Relaxed structures from a DFT study of P substituting for Ru at the coincidence interface of RuAl(110) with O-terminated α-quartz SiO2(0001)

They can include metastable forms and reference structures, such as a clean host or a free molecule. Learned potentials proposed many of the starting structures, and made any amorphous part.

A slab (Al66O72PRu65Si30, net moment 2.2 μB), relaxed in r2SCAN with the first 38 atoms held:
234
Lattice="0 8.4365 0 -14.9137 0 0 0 0 36.77" pbc="T T F"
Si -7.204 1.386 15.148
Si -12.244 1.448 15.185
Si -4.684 5.603 15.159
Si -9.737 5.685 15.162
Si -14.626 5.866 15.25
Si -2.287 1.564 15.309
O -5.94 1.934 15.997
O -3.353 5.96 16.013
O -13.342 0.714 16.137
O -10.944 1.733 16.104
O -10.786 4.905 16.141
O -5.75 5.009 16.231
O -13.321 6.007 16.181
O -8.534 6.11 16.173
O -8.107 0.61 16.287
O -1.005 1.626 16.315
O -3.445 1.168 16.419
O -0.766 5.387 16.441
Al -2.356 5.418 17.439
Al -5.171 1.172 17.478
Al -14.395 1.254 17.497
Ru -10.044 3.383 17.598
Ru -6.549 3.363 17.613
Al -11.093 0.989 17.743
Al -8.234 5.227 17.739
Al -11.251 5.661 17.727
Ru -9.485 7.542 17.656
Ru -12.856 7.611 17.681
Ru -3.693 7.573 17.708
Al -8.305 1.555 17.815
Ru -0.801 3.388 17.809
Al -14.129 5.356 17.78
Ru -6.838 7.683 17.772
Al -2.236 1.227 17.909
Ru -3.743 3.349 17.896
Al -5.337 5.646 17.859
Ru -0.823 7.485 17.901
Ru -12.723 3.238 17.984
O -13.853 2.837 6.517
O -3.941 2.789 6.521
O -1.363 6.99 6.504
O -8.908 2.72 6.586
O -11.408 6.956 6.597
O -6.42 6.984 6.591
O -14.808 1.982 7.498
O -4.862 2.013 7.596
O -12.311 6.102 7.624
O -2.32 6.218 7.55
O -9.785 1.904 7.668
O -7.321 6.194 7.673
Si -13.895 3.189 8.094
Si -8.886 3.176 8.137
Si -3.904 3.239 8.073
Si -6.386 7.439 8.143
Si -1.37 7.438 8.057
Si -11.425 7.354 8.165
O -2.025 0.366 8.55
O -9.603 4.502 8.648
O -4.53 4.609 8.582
O -12.162 0.229 8.694
O -7.047 0.356 8.652
O -14.597 4.505 8.655
O -2.671 2.876 9.045
O -12.681 2.799 9.082
O -7.621 2.884 9.101
O -10.179 7.028 9.141
O -5.139 7.108 9.112
O -0.158 7.074 9.058
Si -2.125 1.498 9.686
Si -14.579 5.692 9.74
Si -4.608 5.717 9.746
Si -12.166 1.428 9.769
Si -7.103 1.506 9.776
Si -9.632 5.644 9.783
O -10.678 1.66 10.346
O -13.098 5.897 10.348
O -0.686 1.807 10.356
O -8.163 5.87 10.413
O -3.164 5.987 10.424
O -5.652 1.75 10.451
O -3.145 0.978 10.831
O -8.156 1.051 10.917
O -5.643 5.191 10.874
O -13.168 1.053 10.992
O -10.643 5.183 10.966
O -0.664 5.326 10.961
Si -4.582 1.188 11.531
Si -9.64 1.252 11.516
Si -7.1 5.387 11.537
Si -14.645 1.339 11.579
Si -12.116 5.461 11.561
Si -2.138 5.508 11.582
O -5.074 8.215 12.142
O -0.335 0 12.245
O -7.547 3.987 12.211
O -2.606 4.08 12.176
O -10.072 8.299 12.212
O -12.647 4.135 12.305
O -9.653 2.457 12.591
O -12.094 6.667 12.632
O -4.419 2.252 12.74
O -14.619 2.487 12.719
O -7.03 6.534 12.672
O -2.112 6.602 12.781
Si -8.616 3.459 13.312
Si -3.534 3.455 13.337
Si -6.039 7.633 13.307
Si -11.106 7.738 13.32
Si -13.642 3.555 13.438
Si -1.216 7.783 13.425
O -6.903 0.407 13.913
O -11.974 0.524 13.895
O -4.506 4.581 13.928
O -9.375 4.741 13.912
O -14.522 4.74 14.098
O -2.161 0.431 14.164
O -7.919 2.687 14.528
O -5.181 6.995 14.502
O -10.32 7.054 14.541
O -12.827 2.853 14.633
O -2.596 2.951 14.567
O -0.221 7.22 14.565
Ru -12.734 1.353 19.646
Ru -6.718 1.248 19.701
Ru -3.723 5.442 19.717
Ru -9.724 5.491 19.735
Ru -0.831 5.542 19.747
Al -11.221 7.582 19.749
Ru -0.733 1.232 19.798
Ru -9.74 1.26 19.775
Ru -3.82 1.291 19.787
Al -8.243 3.376 19.757
Al -5.323 3.401 19.849
Ru -12.701 5.44 19.759
Ru -6.781 5.498 19.777
Al -5.236 7.584 19.8
Al -14.321 3.422 19.929
Al -11.105 3.402 19.91
Al -2.231 3.351 19.896
Al -14.139 7.592 19.855
Al -8.26 7.599 19.857
Al -2.345 7.637 19.881
Al -8.211 1.246 21.871
Al -14.188 1.265 21.92
Al -11.242 1.278 21.89
Al -5.287 1.276 21.913
Al -2.279 1.257 21.908
Ru -12.716 3.38 21.917
Ru -9.692 3.365 21.933
Ru -6.777 3.382 21.894
Ru -3.774 3.368 21.925
Al -14.22 5.49 21.899
Al -11.208 5.476 21.897
Al -8.255 5.505 21.899
Al -5.243 5.475 21.876
Al -2.288 5.491 21.928
Ru -12.693 7.592 21.892
Ru -9.752 7.601 21.904
Ru -6.732 7.587 21.915
Ru -3.789 7.595 21.923
Ru -0.78 7.593 21.918
Ru -0.799 3.374 21.976
Ru -12.723 1.251 24.027
Ru -9.721 1.279 24.006
Ru -6.752 1.265 24.025
Ru -3.774 1.268 24.021
Ru -0.783 1.257 24.038
Al -14.174 3.372 24.037
Al -11.245 3.373 24.004
Al -8.204 3.377 24.035
Al -5.293 3.371 24.007
Ru -12.727 5.493 24.02
Ru -9.725 5.468 24.02
Ru -6.739 5.485 24.013
Ru -3.783 5.482 24.025
Ru -0.781 5.491 24.038
Al -14.211 7.591 24.02
Al -11.226 7.591 24.012
Al -8.247 7.59 23.998
Al -5.25 7.595 24.041
Al -2.282 7.59 24.023
Al -2.29 3.375 24.052
Al -11.229 1.295 26.027
Al -11.239 5.455 26.028
Al -8.232 1.238 26.091
Al -14.191 1.28 26.147
Al -5.263 1.258 26.141
Al -2.28 1.263 26.117
Ru -3.836 3.375 26.105
Ru -0.743 3.376 26.136
Al -14.187 5.468 26.147
Al -8.223 5.511 26.088
Al -5.267 5.491 26.144
Al -2.28 5.486 26.118
Ru -6.746 7.594 26.127
Ru -12.634 3.373 26.226
Ru -9.694 3.376 26.197
Ru -6.819 3.374 26.228
Ru -12.754 7.594 26.225
Ru -9.797 7.591 26.179
Ru -3.737 7.592 26.15
Ru -0.75 7.592 26.194
Al -2.326 3.374 27.997
P -11.305 7.592 28.013
Ru -9.779 5.565 28.15
Ru -12.599 1.185 28.238
Ru -9.778 1.183 28.151
Al -14.195 3.374 28.213
Al -5.251 3.374 28.216
Ru -12.602 5.564 28.237
Al -8.144 7.593 28.163
Al -5.258 7.593 28.162
Ru -6.792 1.298 28.3
Ru -3.742 1.258 28.341
Ru -0.818 1.299 28.302
Ru -0.816 5.449 28.305
Ru -6.792 5.452 28.3
Ru -3.742 5.489 28.341
Al -2.237 7.592 28.258
Ru -11.021 3.375 28.401
Ru -8.448 3.374 28.384
Ru -14.271 7.592 28.445
Ru -10.106 7.593 30.038
Al -5.288 1.222 30.15
Al -5.288 5.525 30.149
Al -8.35 0.907 30.184
Al -14.14 1.179 30.175
Al -2.255 1.984 30.244
Al -2.256 4.763 30.244
Al -14.138 5.57 30.178
Al -8.35 5.843 30.183
Al -11.133 1.547 30.34
Ru -12.815 3.375 30.282
Al -11.137 5.205 30.339

A slab (Al66O72PRu65Si30, net moment 2.5 μB), relaxed in r2SCAN with the first 38 atoms held:
234
Lattice="0 8.4365 0 -14.9137 0 0 0 0 36.77" pbc="T T F"
Si -7.204 1.386 15.148
Si -12.244 1.448 15.185
Si -4.684 5.603 15.159
Si -9.737 5.685 15.162
Si -14.626 5.866 15.25
Si -2.287 1.564 15.309
O -5.94 1.934 15.997
O -3.353 5.96 16.013
O -13.342 0.714 16.137
O -10.944 1.733 16.104
O -10.786 4.905 16.141
O -5.75 5.009 16.231
O -13.321 6.007 16.181
O -8.534 6.11 16.173
O -8.107 0.61 16.287
O -1.005 1.626 16.315
O -3.445 1.168 16.419
O -0.766 5.387 16.441
Al -2.356 5.418 17.439
Al -5.171 1.172 17.478
Al -14.395 1.254 17.497
Ru -10.044 3.383 17.598
Ru -6.549 3.363 17.613
Al -11.093 0.989 17.743
Al -8.234 5.227 17.739
Al -11.251 5.661 17.727
Ru -9.485 7.542 17.656
Ru -12.856 7.611 17.681
Ru -3.693 7.573 17.708
Al -8.305 1.555 17.815
Ru -0.801 3.388 17.809
Al -14.129 5.356 17.78
Ru -6.838 7.683 17.772
Al -2.236 1.227 17.909
Ru -3.743 3.349 17.896
Al -5.337 5.646 17.859
Ru -0.823 7.485 17.901
Ru -12.723 3.238 17.984
O -13.852 2.838 6.515
O -3.943 2.789 6.519
O -1.366 6.987 6.504
O -8.908 2.719 6.585
O -11.407 6.954 6.597
O -6.418 6.984 6.591
O -14.808 1.982 7.495
O -4.863 2.013 7.595
O -12.31 6.1 7.625
O -2.322 6.216 7.551
O -9.785 1.904 7.668
O -7.32 6.193 7.672
Si -13.894 3.188 8.093
Si -8.885 3.175 8.136
Si -3.905 3.239 8.072
Si -6.386 7.439 8.142
Si -1.371 7.436 8.056
Si -11.424 7.353 8.165
O -2.024 0.365 8.548
O -9.602 4.502 8.647
O -4.53 4.609 8.581
O -12.161 0.228 8.692
O -7.047 0.356 8.651
O -14.597 4.504 8.655
O -2.672 2.875 9.043
O -12.681 2.798 9.08
O -7.62 2.884 9.099
O -10.178 7.028 9.14
O -5.138 7.108 9.112
O -0.158 7.073 9.056
Si -2.125 1.497 9.685
Si -14.579 5.691 9.739
Si -4.608 5.716 9.746
Si -12.166 1.428 9.767
Si -7.102 1.506 9.775
Si -9.632 5.643 9.783
O -10.679 1.659 10.345
O -13.098 5.896 10.348
O -5.651 1.749 10.45
O -0.686 1.807 10.355
O -8.163 5.869 10.413
O -3.164 5.986 10.424
O -3.145 0.977 10.829
O -8.156 1.052 10.916
O -5.642 5.191 10.874
O -13.168 1.052 10.99
O -10.643 5.182 10.965
O -0.664 5.326 10.96
Si -4.581 1.187 11.53
Si -9.639 1.252 11.515
Si -7.1 5.386 11.537
Si -14.645 1.339 11.578
Si -12.115 5.461 11.56
Si -2.138 5.508 11.582
O -5.074 8.215 12.142
O -0.334 0.001 12.245
O -7.545 3.987 12.212
O -2.605 4.081 12.177
O -10.071 8.3 12.213
O -12.645 4.135 12.306
O -9.653 2.458 12.59
O -12.093 6.668 12.63
O -4.419 2.253 12.739
O -14.618 2.487 12.717
O -7.029 6.535 12.671
O -2.111 6.603 12.78
Si -8.616 3.459 13.311
Si -3.534 3.455 13.337
Si -6.039 7.633 13.307
Si -11.106 7.739 13.32
Si -13.642 3.555 13.438
Si -1.216 7.783 13.425
O -6.902 0.408 13.913
O -11.974 0.524 13.895
O -4.506 4.581 13.928
O -9.375 4.741 13.912
O -14.522 4.74 14.098
O -2.16 0.431 14.164
O -7.92 2.687 14.528
O -5.181 6.995 14.503
O -10.321 7.053 14.541
O -12.827 2.853 14.633
O -2.597 2.951 14.567
O -0.221 7.22 14.565
Ru -12.732 1.353 19.65
Ru -6.719 1.244 19.7
Ru -3.724 5.441 19.713
Ru -9.726 5.494 19.737
Ru -0.83 5.544 19.744
Ru -0.731 1.232 19.797
Ru -9.741 1.258 19.776
Ru -3.824 1.292 19.783
Al -8.246 3.376 19.756
Al -5.331 3.402 19.848
Ru -12.699 5.443 19.762
Ru -6.783 5.501 19.776
Al -11.224 7.584 19.752
Al -5.237 7.583 19.803
Al -14.318 3.424 19.928
Al -11.105 3.402 19.912
Al -2.225 3.351 19.892
Al -14.138 7.593 19.857
Al -8.261 7.599 19.859
Al -2.346 7.638 19.881
Al -8.216 1.246 21.877
Al -14.178 1.264 21.924
Al -11.244 1.279 21.891
Al -5.292 1.276 21.91
Al -2.283 1.258 21.897
Ru -12.713 3.38 21.925
Ru -9.696 3.364 21.941
Ru -6.785 3.381 21.895
Ru -3.774 3.368 21.909
Al -14.211 5.491 21.903
Al -11.208 5.474 21.9
Al -8.259 5.504 21.904
Al -5.248 5.474 21.871
Al -2.291 5.49 21.917
Ru -12.691 7.591 21.898
Ru -9.753 7.601 21.905
Ru -6.74 7.587 21.919
Ru -3.791 7.595 21.925
Ru -0.78 7.592 21.917
Ru -0.793 3.373 21.97
Ru -12.707 1.246 24.043
Ru -9.737 1.268 24.013
Ru -6.756 1.257 24.022
Ru -3.776 1.261 24.012
Ru -0.789 1.259 24.015
Al -14.168 3.372 24.035
Al -11.241 3.374 24.023
Al -8.219 3.376 24.032
Al -5.284 3.371 23.978
Al -2.292 3.374 24.025
Ru -12.712 5.499 24.036
Ru -9.739 5.479 24.026
Ru -6.741 5.492 24.009
Ru -3.786 5.488 24.015
Ru -0.786 5.489 24.015
Al -14.215 7.592 24.024
Al -11.214 7.59 24.028
Al -8.262 7.59 24.027
Al -2.276 7.59 24.031
Al -5.265 7.595 24.051
Al -8.262 1.213 26.063
Al -2.279 1.25 26.105
Al -14.232 1.284 26.1
Al -11.187 1.269 26.114
Al -5.263 1.255 26.139
Ru -3.812 3.374 26.07
Ru -0.762 3.375 26.11
Al -14.227 5.463 26.1
Al -11.197 5.476 26.113
Al -8.251 5.532 26.058
Al -5.267 5.491 26.142
Al -2.28 5.498 26.105
Ru -3.753 7.592 26.147
Ru -9.696 3.375 26.165
Ru -6.774 3.372 26.163
Ru -12.773 7.593 26.206
Ru -9.825 7.588 26.25
Ru -6.763 7.592 26.166
Ru -0.738 7.591 26.207
Ru -12.641 3.372 26.255
P -8.269 3.372 27.987
Al -2.315 3.373 27.982
Ru -12.717 1.311 28.159
Al -14.333 3.372 28.249
Al -5.141 3.373 28.174
Ru -12.72 5.435 28.16
Al -8.243 7.593 28.178
Al -5.282 7.592 28.168
Ru -3.756 1.246 28.334
Ru -0.821 1.256 28.278
Ru -9.67 1.36 28.279
Ru -6.827 1.409 28.294
Ru -6.829 5.337 28.294
Ru -9.669 5.387 28.278
Ru -3.757 5.501 28.333
Ru -0.82 5.489 28.281
Al -2.247 7.591 28.259
Ru -14.092 7.591 28.44
Ru -11.444 7.589 28.425
Ru -11.126 3.375 28.457
Al -5.299 1.258 30.14
Al -5.3 5.487 30.138
Al -14.173 1.179 30.168
Al -2.239 1.973 30.217
Al -2.242 4.773 30.217
Al -14.173 5.568 30.171
Al -8.077 0.736 30.33
Al -11.264 1.305 30.279
Ru -12.841 3.374 30.277
Al -11.264 5.442 30.281
Al -8.077 6.011 30.331
Ru -9.868 7.592 30.296

A slab (Al66O72PRu65Si30, net moment 2.9 μB), relaxed in r2SCAN with the first 38 atoms held:
234
Lattice="0 8.4365 0 -14.9137 0 0 0 0 36.77" pbc="T T F"
Si -7.204 1.386 15.148
Si -12.244 1.448 15.185
Si -4.684 5.603 15.159
Si -9.737 5.685 15.162
Si -14.626 5.866 15.25
Si -2.287 1.564 15.309
O -5.94 1.934 15.997
O -3.353 5.96 16.013
O -13.342 0.714 16.137
O -10.944 1.733 16.104
O -10.786 4.905 16.141
O -5.75 5.009 16.231
O -13.321 6.007 16.181
O -8.534 6.11 16.173
O -8.107 0.61 16.287
O -1.005 1.626 16.315
O -3.445 1.168 16.419
O -0.766 5.387 16.441
Al -2.356 5.418 17.439
Al -5.171 1.172 17.478
Al -14.395 1.254 17.497
Ru -10.044 3.383 17.598
Ru -6.549 3.363 17.613
Al -11.093 0.989 17.743
Al -8.234 5.227 17.739
Al -11.251 5.661 17.727
Ru -9.485 7.542 17.656
Ru -12.856 7.611 17.681
Ru -3.693 7.573 17.708
Al -8.305 1.555 17.815
Ru -0.801 3.388 17.809
Al -14.129 5.356 17.78
Ru -6.838 7.683 17.772
Al -2.236 1.227 17.909
Ru -3.743 3.349 17.896
Al -5.337 5.646 17.859
Ru -0.823 7.485 17.901
Ru -12.723 3.238 17.984
O -13.851 2.834 6.518
O -3.94 2.79 6.52
O -1.365 6.989 6.506
O -8.906 2.719 6.585
O -11.406 6.954 6.597
O -6.42 6.983 6.592
O -14.808 1.98 7.498
O -4.861 2.013 7.595
O -12.31 6.101 7.625
O -2.32 6.215 7.553
O -9.783 1.904 7.669
O -7.321 6.192 7.673
Si -13.895 3.187 8.095
Si -8.884 3.175 8.136
Si -3.902 3.239 8.073
Si -6.386 7.438 8.143
Si -1.371 7.435 8.059
Si -11.424 7.353 8.165
O -2.027 0.362 8.553
O -9.601 4.502 8.648
O -4.529 4.608 8.584
O -12.161 0.228 8.693
O -7.048 0.355 8.652
O -14.598 4.504 8.654
O -2.669 2.875 9.044
O -12.683 2.797 9.085
O -7.618 2.884 9.099
O -10.178 7.027 9.141
O -5.139 7.107 9.112
O -0.157 7.073 9.058
Si -2.124 1.497 9.687
Si -14.579 5.69 9.74
Si -4.607 5.716 9.747
Si -12.166 1.426 9.769
Si -7.102 1.506 9.776
Si -9.631 5.643 9.783
O -10.678 1.658 10.346
O -13.098 5.893 10.348
O -5.65 1.748 10.449
O -0.683 1.806 10.354
O -8.162 5.869 10.413
O -3.164 5.988 10.425
O -3.143 0.981 10.835
O -8.155 1.053 10.917
O -5.642 5.191 10.875
O -13.167 1.048 10.992
O -10.642 5.182 10.965
O -0.664 5.325 10.961
Si -4.581 1.188 11.532
Si -9.638 1.252 11.516
Si -7.099 5.387 11.538
Si -14.643 1.338 11.578
Si -12.115 5.461 11.561
Si -2.138 5.507 11.582
O -5.072 8.215 12.143
O -0.336 0.001 12.245
O -7.545 3.987 12.212
O -2.607 4.08 12.175
O -10.069 8.3 12.215
O -12.643 4.136 12.309
O -9.653 2.458 12.59
O -12.092 6.67 12.628
O -4.423 2.254 12.741
O -14.617 2.488 12.717
O -7.029 6.535 12.671
O -2.111 6.601 12.782
Si -8.616 3.46 13.312
Si -3.535 3.455 13.336
Si -6.039 7.633 13.307
Si -11.105 7.739 13.32
Si -13.641 3.555 13.438
Si -1.217 7.782 13.425
O -6.902 0.408 13.913
O -11.973 0.525 13.894
O -4.506 4.582 13.928
O -9.374 4.741 13.912
O -14.522 4.74 14.098
O -2.161 0.43 14.165
O -7.921 2.687 14.529
O -5.182 6.995 14.503
O -10.322 7.053 14.542
O -12.828 2.853 14.635
O -2.597 2.951 14.566
O -0.22 7.22 14.565
Ru -12.732 1.353 19.648
Ru -6.72 1.25 19.704
Ru -3.725 5.443 19.715
Ru -9.725 5.49 19.739
Ru -0.832 5.54 19.742
Ru -0.732 1.235 19.794
Ru -9.741 1.26 19.777
Ru -3.824 1.292 19.784
Al -8.242 3.375 19.764
Al -5.327 3.402 19.85
Ru -12.699 5.441 19.76
Ru -6.783 5.497 19.778
Al -11.22 7.582 19.751
Al -5.242 7.584 19.799
Al -14.319 3.423 19.931
Al -11.106 3.402 19.911
Al -2.231 3.351 19.895
Al -14.138 7.593 19.854
Al -8.262 7.599 19.854
Al -2.345 7.638 19.881
Al -14.183 1.265 21.918
Al -11.237 1.276 21.89
Al -8.22 1.251 21.881
Al -5.29 1.274 21.914
Al -2.282 1.256 21.894
Ru -12.712 3.38 21.924
Ru -9.697 3.365 21.939
Ru -6.773 3.383 21.904
Ru -3.779 3.368 21.925
Al -14.215 5.491 21.896
Al -11.203 5.478 21.898
Al -8.263 5.501 21.908
Al -5.245 5.477 21.876
Al -2.291 5.491 21.913
Ru -12.69 7.592 21.892
Ru -9.746 7.602 21.907
Ru -6.746 7.587 21.917
Ru -3.796 7.595 21.916
Ru -0.777 7.592 21.913
Ru -0.799 3.373 21.972
Ru -12.704 1.258 24.023
Ru -9.735 1.275 24.029
Ru -6.76 1.27 24.02
Ru -3.768 1.265 24.015
Ru -0.792 1.269 24.013
Al -14.178 3.372 24.048
Al -11.235 3.373 24.024
Al -8.223 3.376 24.041
Al -5.271 3.37 24.033
Ru -12.709 5.486 24.015
Ru -9.738 5.471 24.042
Ru -6.745 5.477 24.006
Ru -3.778 5.484 24.018
Ru -0.789 5.478 24.013
Al -14.206 7.591 24.001
Al -11.214 7.591 24.02
Al -8.26 7.589 24.022
Al -5.27 7.595 24.027
Al -2.278 7.59 23.999
Al -2.295 3.374 24.055
Al -8.233 1.234 26.088
Al -14.197 1.313 26.061
Al -11.26 1.259 26.113
Al -5.262 1.273 26.111
Al -2.268 1.262 26.124
Ru -3.78 3.373 26.148
Al -14.194 5.433 26.06
Al -11.268 5.489 26.112
Al -8.222 5.513 26.083
Al -5.267 5.473 26.115
Al -2.269 5.485 26.124
Ru -6.753 7.592 26.135
Ru -3.757 7.591 26.106
Ru -9.686 3.375 26.205
Ru -6.816 3.373 26.2
Ru -0.774 3.373 26.157
Ru -12.758 7.593 26.169
Ru -9.813 7.59 26.236
Ru -0.755 7.591 26.151
Ru -12.627 3.374 26.252
P -14.191 7.591 27.991
Ru -9.737 5.532 28.15
Al -5.235 7.592 28.132
Ru -9.739 1.215 28.154
Al -14.206 3.37 28.177
Al -5.289 3.374 28.185
Al -2.233 3.374 28.154
Al -8.145 7.593 28.221
Al -2.362 7.59 28.163
Ru -0.711 1.123 28.298
Ru -12.788 1.166 28.284
Ru -6.752 1.279 28.259
Ru -3.75 1.282 28.31
Ru -6.753 5.469 28.262
Ru -3.751 5.463 28.309
Ru -12.792 5.58 28.287
Ru -0.711 5.621 28.297
Ru -11.011 3.375 28.431
Ru -8.385 3.373 28.442
Ru -11.318 7.589 28.45
Al -5.284 1.208 30.152
Al -2.223 1.309 30.155
Al -8.311 1.416 30.187
Al -8.313 5.325 30.188
Al -2.223 5.437 30.155
Al -5.282 5.538 30.153
Al -11.189 1.209 30.275
Al -14.375 1.804 30.34
Ru -12.576 3.373 30.306
Al -14.38 4.937 30.341
Al -11.187 5.534 30.276
Ru -9.582 7.589 30.266

A slab (Al66O72Ru66Si30, net moment 1.2 μB), relaxed in r2SCAN with the first 38 atoms held:
234
Lattice="0 8.4365 0 -14.9137 0 0 0 0 36.77" pbc="T T F"
Si -7.204 1.386 15.148
Si -12.244 1.448 15.185
Si -4.684 5.603 15.159
Si -9.737 5.685 15.162
Si -14.626 5.866 15.25
Si -2.287 1.564 15.309
O -5.94 1.934 15.997
O -3.353 5.96 16.013
O -13.342 0.714 16.137
O -10.944 1.733 16.104
O -10.786 4.905 16.141
O -5.75 5.009 16.231
O -13.321 6.007 16.181
O -8.534 6.11 16.173
O -8.107 0.61 16.287
O -1.005 1.626 16.315
O -3.445 1.168 16.419
O -0.766 5.387 16.441
Al -2.356 5.418 17.439
Al -5.171 1.172 17.478
Al -14.395 1.254 17.497
Ru -10.044 3.383 17.598
Ru -6.549 3.363 17.613
Al -11.093 0.989 17.743
Al -8.234 5.227 17.739
Al -11.251 5.661 17.727
Ru -9.485 7.542 17.656
Ru -12.856 7.611 17.681
Ru -3.693 7.573 17.708
Al -8.305 1.555 17.815
Ru -0.801 3.388 17.809
Al -14.129 5.356 17.78
Ru -6.838 7.683 17.772
Al -2.236 1.227 17.909
Ru -3.743 3.349 17.896
Al -5.337 5.646 17.859
Ru -0.823 7.485 17.901
Ru -12.723 3.238 17.984
O -13.85 2.839 6.516
O -3.94 2.79 6.521
O -1.364 6.988 6.505
O -8.908 2.719 6.587
O -11.407 6.956 6.598
O -6.419 6.984 6.592
O -14.807 1.985 7.496
O -4.862 2.014 7.595
O -12.312 6.103 7.625
O -2.321 6.217 7.553
O -9.786 1.904 7.67
O -7.323 6.195 7.673
Si -13.894 3.19 8.094
Si -8.886 3.176 8.138
Si -3.904 3.24 8.073
Si -6.386 7.44 8.143
Si -1.371 7.437 8.057
Si -11.425 7.354 8.166
O -2.023 0.367 8.548
O -9.604 4.503 8.649
O -4.53 4.609 8.582
O -12.162 0.229 8.694
O -7.046 0.358 8.651
O -14.596 4.507 8.655
O -2.671 2.877 9.046
O -12.681 2.8 9.083
O -7.621 2.885 9.102
O -10.18 7.028 9.142
O -5.14 7.108 9.113
O -0.158 7.075 9.058
Si -2.126 1.498 9.686
Si -14.579 5.693 9.74
Si -4.609 5.717 9.747
Si -12.166 1.429 9.769
Si -7.103 1.506 9.777
Si -9.633 5.644 9.784
O -10.679 1.661 10.346
O -13.098 5.898 10.349
O -0.687 1.807 10.357
O -8.164 5.87 10.414
O -3.165 5.987 10.425
O -5.652 1.75 10.451
O -3.146 0.977 10.83
O -8.157 1.05 10.916
O -5.643 5.191 10.875
O -13.168 1.053 10.992
O -10.644 5.183 10.967
O -0.664 5.326 10.96
Si -4.582 1.187 11.531
Si -9.64 1.251 11.516
Si -7.101 5.387 11.538
Si -14.645 1.339 11.579
Si -12.117 5.461 11.561
Si -2.138 5.508 11.582
O -5.075 8.215 12.142
O -0.334 0 12.245
O -7.547 3.987 12.211
O -2.606 4.081 12.177
O -10.074 8.299 12.211
O -12.648 4.134 12.304
O -9.653 2.455 12.592
O -12.094 6.666 12.634
O -4.418 2.252 12.74
O -14.62 2.486 12.72
O -7.03 6.534 12.672
O -2.112 6.602 12.781
Si -8.617 3.459 13.312
Si -3.534 3.455 13.337
Si -6.039 7.633 13.307
Si -11.106 7.738 13.321
Si -13.643 3.555 13.438
Si -1.216 7.783 13.425
O -6.903 0.408 13.913
O -11.974 0.524 13.895
O -4.506 4.581 13.928
O -9.376 4.74 13.912
O -14.522 4.74 14.098
O -2.16 0.431 14.164
O -7.919 2.688 14.529
O -5.181 6.995 14.502
O -10.319 7.054 14.541
O -12.827 2.853 14.633
O -2.596 2.951 14.568
O -0.221 7.22 14.566
Ru -12.733 1.354 19.647
Ru -6.719 1.249 19.701
Ru -3.725 5.443 19.715
Ru -9.724 5.491 19.736
Ru -0.831 5.543 19.743
Ru -0.733 1.233 19.795
Ru -9.741 1.26 19.775
Ru -3.823 1.293 19.784
Al -8.244 3.376 19.761
Al -5.325 3.402 19.85
Ru -12.699 5.441 19.759
Ru -6.782 5.498 19.776
Al -11.22 7.583 19.751
Al -5.239 7.584 19.802
Al -14.32 3.423 19.932
Al -11.106 3.402 19.913
Al -2.229 3.352 19.897
Al -14.138 7.594 19.855
Al -8.26 7.599 19.856
Al -2.347 7.638 19.881
Al -8.215 1.25 21.87
Al -14.184 1.266 21.913
Al -11.238 1.279 21.889
Al -5.289 1.276 21.912
Al -2.284 1.257 21.896
Ru -12.714 3.381 21.929
Ru -9.695 3.366 21.939
Ru -6.775 3.384 21.9
Ru -3.777 3.369 21.925
Al -14.218 5.491 21.892
Al -11.203 5.477 21.896
Al -8.259 5.504 21.898
Al -5.245 5.476 21.875
Al -2.292 5.492 21.915
Ru -12.691 7.592 21.893
Ru -9.748 7.602 21.906
Ru -6.74 7.588 21.921
Ru -3.792 7.596 21.925
Ru -0.779 7.593 21.912
Ru -0.798 3.374 21.979
Ru -12.715 1.246 24.023
Ru -9.723 1.28 24.013
Ru -6.762 1.268 24.017
Ru -3.771 1.264 24.014
Ru -0.787 1.264 24.012
Al -11.235 3.374 24.023
Al -8.218 3.378 24.041
Al -5.278 3.372 24.026
Ru -12.72 5.501 24.015
Ru -9.727 5.469 24.027
Ru -6.748 5.483 24.004
Ru -3.78 5.488 24.018
Ru -0.784 5.485 24.014
Al -14.215 7.593 24.012
Al -11.21 7.592 24.02
Al -8.264 7.591 24.026
Al -5.264 7.597 24.04
Al -2.267 7.591 24.025
Al -14.174 3.373 24.055
Al -2.3 3.375 24.053
Al -11.219 1.266 26.037
Al -11.23 5.483 26.037
Al -8.232 1.234 26.093
Al -14.224 1.296 26.089
Al -5.271 1.271 26.106
Al -2.269 1.26 26.105
Ru -3.798 3.376 26.138
Ru -0.781 3.375 26.144
Al -14.22 5.452 26.088
Al -8.223 5.517 26.088
Al -5.275 5.48 26.11
Al -2.27 5.489 26.106
Ru -6.759 7.595 26.139
Ru -3.745 7.592 26.13
Ru -12.625 3.372 26.248
Ru -9.682 3.377 26.246
Ru -6.819 3.374 26.197
Ru -12.768 7.594 26.237
Ru -9.826 7.591 26.238
Ru -0.714 7.592 26.191
Ru -9.78 1.195 28.141
Ru -12.674 1.338 28.141
Al -2.29 3.375 28.14
Ru -12.676 5.411 28.142
Ru -9.779 5.554 28.137
Al -5.247 7.593 28.137
Al -14.304 3.373 28.236
Al -5.29 3.376 28.184
Al -8.153 7.594 28.223
Al -2.252 7.591 28.175
Ru -0.783 1.246 28.269
Ru -6.757 1.281 28.273
Ru -3.769 1.264 28.279
Ru -6.758 5.47 28.274
Ru -3.77 5.484 28.283
Ru -0.781 5.502 28.267
Ru -14.057 7.593 28.444
Ru -10.957 3.377 28.491
Ru -8.385 3.374 28.452
Ru -11.482 7.591 28.467
Al -2.265 5.423 30.15
Al -14.109 1.176 30.171
Al -5.264 1.206 30.153
Al -2.271 1.32 30.15
Al -8.354 1.377 30.173
Ru -12.751 3.373 30.212
Al -8.357 5.369 30.171
Al -5.268 5.543 30.153
Al -14.109 5.57 30.17
Ru -9.681 7.592 30.211
Al -11.23 1.247 30.271
Al -11.23 5.5 30.271
